Computed values

Ni3Cu3Sn2 [R3m]
functional: LDA (VWN)
DOS within ~0.2 eV of EF: 0.454 states/eV per atom